Simulation summary

- Mn$_2$Se$_3$ in No. 166: DFT-r2SCAN magnetic moment per atom 1.60 μB per atom